* monoclinic Ca8BiTa11O38 [P2], (001) surface: r²SCAN (remark: may be polar) surface formation energy 1.07 J m-2
* cubic Pd3Zn [Pm-3m], (100) surface: r²SCAN surface formation energy 1.55 J m-2
* orthorhombic LaPtSi2 [Cmcm], (100) surface: r²SCAN surface formation energy 1.43 J m-2
* hexagonal PrAgSn [P63mc], (10-13) surface: r²SCAN surface formation energy 1.05 J m-2
* PrInO3 [Pnma], (120) surface: r²SCAN+rVV10 surface formation energy 1.63 J m-2
* Ca3Au4 [R-3], (11-20) surface: r²SCAN surface formation energy 0.80 J m-2
* orthorhombic TmYPd [Pnma], (201) surface: r²SCAN surface formation energy 1.19 J m-2
* monoclinic Pb8Sn7WTe16 [Cm], (021) surface: r²SCAN+rVV10 surface formation energy 0.35 J m-2
* orthorhombic Ni2Ir [Immm], (011) surface: r²SCAN+rVV10 surface formation energy 2.82 J m-2
* rhombohedral CoTiO3 [R-3], (20-25) surface: r²SCAN surface formation energy 1.12 J m-2
* Hf4BN2 [Cmcm], (001) surface: PBEsol surface formation energy 2.39 J m-2
* W31Ga [Fm-3m], (211) surface: r²SCAN surface formation energy 3.66 J m-2